Simulation summary

second transition state of Si-Sn bond rupture in the wet etching of SiGeSn by aqueous HF2⁻ (cluster model SiH2(OH)-SnH3), 3 further explicit waters, etchant at 1 mol/L, direct path with no adduct; at this point: Si-F forms and H transfer by B3LYP-D4/C-PCM => Si-Sn distance (bond to the leaving group) 4.945 Å, magnitude of the imaginary frequency 197 cm-1, Si-F distance (forming bond) 2.222 Å, angle between the forming bond and the bond to the leaving group 85 degrees